Crystal, Symmetry, System, Method, Remark, Result
gaseous Fe(PF3)4, -, -, ωB97M-V//PBE0-D3(BJ), -, energy of the broken-symmetry singlet relative to the triplet 41.0 kJ mol⁻¹
wurtzite-structure Al0.75Sc0.25N with 12.5% of its cation sites occupied by In, -, "stress-free, one quasi-random Al30Sc12In6N48 cell, lowest unconstrained path found for polarization reversal in 48 formula units", PBEsol, not checked against measurements, ferroelectric switching energy barrier 76.4 meV per formula unit
Mo/W2B/Mo trilayer of bcc Mo(110) and approximately 10 Å of W2B quenched from the melt, -, "the lowest in energy of 3 small samples, listed from the bottom up, close-packed rows parallel", r2SCAN, a learned potential made the glass, mean net Bader charge on interlayer B -0.92 e; mean net Bader charge on interlayer W 0.38 e
oxygen vacancy (V_O) in a-In2O3, -, "180-atom sample no. 5, Fermi level at the conduction band minimum, against ½O2", HSE06, a learned potential made the glass; not checked against measurements, "E_f + E_m (lowest formation energy, long-range migration barrier), q = +2 1.88 eV"
Mo, "Im-3m, No. 229", "isolated 1.1 nm thick (100) slab, 7 atomic layers", RPBE on rescaled r2SCAN geometries, not checked against measurements, energy per atom relative to the bulk crystal at 0 K 0.550 eV/atom; excess energy normalized by the nominal surface area at 0 K 3.06 J m-2
isolated neutral H–W diatomic system, -, "lowest electronic state found, spin-unrestricted", scalar-relativistic r2SCAN, -, ⟨S²⟩ value at R = 1.3 Å 8.76; ⟨S²⟩ value at R = 1.4 Å 8.76
gaseous bis(1-dimethylamino-2-methyl-2-propoxo)germanium (Ge(dmamp)2), -, "O atom (bonded to C and Ge; O-C 1.41 Å, O-Ge 1.85 Å), isolated molecule", RPBE ΔSCF on r2SCAN+rVV10 geometries, -, "O 1s BE (vs. E_vac, one-point calibration to experiment) 535.44 eV; ΔE_B(O 1s) relative to O bound to 2 H in H2O(g) -4.46 eV"
pristine Ru(0001) surface, -, "reaction SiCl4 → SiCl3* + Cl* (dissociative adsorption), 1.01 nm² cell", RPBE//r2SCAN+rVV10, not checked against measurements; other bonds change too, energy of the product relative to the separated reactants -1.22 eV
N-for-O substitution at the (010)-plane 180° ferroelectric domain wall in o-phase (Pca2_1) HfO2, -, "with the tetragonal pattern reversed and the polar layers in register, which is locally Pbca, at +1% biaxial strain across the polar axis, charge -1, defect at (0.25, 0.75, 0.25) of the non-polar parent's cell, 3-fold O site, one defect per 53 Å² of wall, wall moving with oxygen crossing the cation plane", r2SCAN+rVV10, not checked against measurements, intrinsic domain-wall motion barrier (no defect) for the same wall area 0.860 eV
HBr adsorbed on N-terminated ε-TaN(10-11), -, -, detailed balance with unit sticking on optB88-vdW//rev-vdW-DF2, the same calculation in rev-vdW-DF2 missed its lab check on binding energies, log10 k_des (s⁻¹) at 200 °C 5.9; log10 k_des (s⁻¹) at 300 °C 7.4; log10 k_des (s⁻¹) at 400 °C 8.4
free-standing (111) slab of monoclinic (P21/c) HfO2 with 3 cation layers, -, with 4 H2O taken up on each face per 49 Å² cell, r2SCAN on r2SCAN+rVV10 geometries, the same calculation in r2SCAN+rVV10 missed its lab check, "surface formation energy (mean of both faces, relative to the crystal and free H2O at 0 K) -0.20 J m-2; E_ads per H2O on the clean slab (negative if exothermic) -1.262 eV"
wurtzite GaN, P63mc, "Si on N's site, charge -1, atom: Si with 4 Ga at 2.19 to 2.20 Å, part of the defect", PBEsol ΔSCF on r2SCAN geometries, such values missed their lab check; the frozen core may make Si's shifts 10 to 20% too large, Si 2p BE shift referenced to the silicon-on-gallium defect with charge +1 -5.24 eV
SiMe3Cl adsorbed on a free monolayer of MoS2, -, "coverage 0.72 per nm², intact", r2SCAN+rVV10, -, net QTAIM charge of the adsorbate 0.00 e; adsorption-induced vacuum level shift -0.29 eV
β-Si3N4, P63/m, "interstitial Zn, charge +2, no free-carrier scattering, averaged over directions", HSE06 (partly with r2SCAN force constants) + T-matrix and Boltzmann transport, "the same calculation in r2SCAN missed its lab check on dopants that give free carriers; the defect's scattering is probably a little low; this method makes the pure crystal's conductivity far too high; a defect's relative effect may be much too large; rough, as an atom is too loosely held to be harmonic", defect concentration n_d that lowers κ_L by 10% at 300 K 1.1e+19 cm⁻³; defect concentration n_d that lowers κ_L by 50% at 300 K 2e+20 cm⁻³
a-InGaZnO (In:Ga:Zn = 3:1:2) with one O atom replaced by N, -, "charge +1, as N bonded to an O, with O bonded to Zn at 2.00 Å, In at 2.13 Å, In at 2.46 Å, and N bonded to Zn at 1.94 Å, Zn at 1.95 Å, In at 2.13 Å", r2SCAN, a learned potential made the glass, "oxygen–nitrogen bond length 1.562 Å; ω_max of the defect (harmonic, host fixed) 746 1/cm; net charge on that O (Bader partitioning) -0.92 e; net charge on that N (Bader partitioning) -0.88 e"
bare β-Ga2O3(010), -, "ligand transfer O* + MoF6 → O-MoF5* + F*, which hands F to a top Ga atom (originally bonded to 3 O), 1.37 nm² cell", transition-state theory on HSE06-D3(BJ)//r2SCAN+rVV10, "not checked against measurements; a surface atom is also pulled from its site; the surface is metastable, as it has a lower form", "common logarithm of the elementary-step rate constant in s⁻¹ at 150 °C, referenced to the adsorbed state 3.5; common logarithm of the elementary-step rate constant in s⁻¹ at 250 °C, referenced to the adsorbed state 5.2; common logarithm of the elementary-step rate constant in s⁻¹ at 350 °C, referenced to the adsorbed state 6.4"
gaseous GeF2(OH), -, name: difluoro(hydroxo)germanium, ωB97X-D3(BJ), -, Hirshfeld atomic charge of Ge 0.58 e; lowest F Hirshfeld atomic charge -0.23 e; most positive Hirshfeld charge on a single F atom -0.22 e; Hirshfeld charge of the hydroxo ligand -0.12 e; Hirshfeld spin on Ge 0.66; Hirshfeld ρ_s per F atom 0.09
ferroelectric SrBi2Ta2O9, -, K_Bi center, r2SCAN with HSE06 band edges, the host's gap is unsure; the carriers probably lie mostly on the host's atoms, (2+/+) charge transition level above the VBM 1.13 eV; (2+/+) charge transition level below the CBM 2.64 eV
atomic selenium (one atom) on a free-standing pristine two-layer sheet of hexagonal SiO2, -, -, transition-state theory on rev-vdW-DF2 on r2SCAN+rVV10 geometries, "not checked against measurements; the atom probably desorbs more easily than it passes; rough, by a factor of ten or more; no tunnelling", log10 of the rate constant in s⁻¹ for crossing the barrier through the sheet from the landing site at 25 °C -4.9; log10 of the rate constant in s⁻¹ for crossing the barrier through the sheet from the landing site at 400 °C 4.1
"silanol-terminated SiO2(101) in the α-cristobalite structure, α_OH = 4.9 OH/nm² (single silanols only)", -, "reaction O-BCl2* + H2O + H2O → O-BCl(OH)* + HCl + H2O (co-reactant's ligand exchange; following O-H* + BCl3 → O-BCl2* + HCl; the grafted B is bonded to one O of the surface), 1.63 nm² cell", transition-state theory on ωB97M-V//r2SCAN+rVV10, r2SCAN+rVV10 missed its lab check on barriers; the products lie above the transition state, "log k (base 10, s⁻¹) referenced to the adsorbed state, T = 100 °C 8.9; log k (base 10, s⁻¹) referenced to the adsorbed state, T = 200 °C 9.7; log k (base 10, s⁻¹) referenced to the adsorbed state, T = 300 °C 10.3; log k (base 10, s⁻¹) referenced to the adsorbed state, T = 400 °C 10.7"
cubic InAs, "F-43m, No. 216", "Be_In center, charge -1, no free-carrier scattering, 1e20 defects/cm³", r2SCAN + T-matrix and Boltzmann transport, this method missed its lab check on dopants that give free carriers; the defect's scattering is probably a little low; the host's gap nearly or wholly closes in this functional, average phonon-defect scattering rate at 0.5 THz due to force-constant changes only 0.029 ns⁻¹; average phonon-defect scattering rate at 1 THz due to force-constant changes only 1.0 ns⁻¹; average phonon-defect scattering rate at 1.5 THz due to force-constant changes only 18 ns⁻¹; average phonon-defect scattering rate at 2 THz due to force-constant changes only 45 ns⁻¹
"layered hexagonal GaN doped with 8.33 cat% Y, held flat", -, "clamped to the wurtzite phase's (0001) plane at 0% biaxial strain, one quasi-random Ga44Y4N48 cell", r2SCAN, not checked against measurements, a lattice parameter 3.239 Å; lattice constant c 5.193 Å
Si vacancy near the interface of SiO2 on Si(001) under 1.5% biaxial tension, -, "7.6 Å into the Si from interface 1, at a site bonded to 4 Si", r2SCAN, one site in one model; one charge is only metastable; the same calculation in HSE06 missed its lab check, energy of the +2/+1 charge transition level above the valence-band maximum of silicon -0.49 eV; energy of the +1/0 charge transition level above the valence-band maximum of silicon -0.02 eV
zinc-blende Si0.5Ge0.5, -, "nearest-neighbor F_i–V_Ge pair, an ordered alloy, charge -1, spin 1, about Cs symmetry, nucleus: Ge with 3 Si at 2.39 to 2.42 Å, with the most spin, mean of 3 alike", r2SCAN on HSE06 geometries, -, site spin magnetisation (Voronoi-cell integration) 0.305 electrons